{"formula": "Al(N(CH3)2) adsorbed on Mo(111)", "xc": "rev-vdW-DF2", "closest Al(ads)–Mo(surf) contact [angstrom]": 2.65, "closest N(ads)–Mo(surf) contact [angstrom]": 2.26, "adsorbate Al–N bond length [angstrom]": 1.94, "adsorbate C–N bond length [angstrom]": 1.48}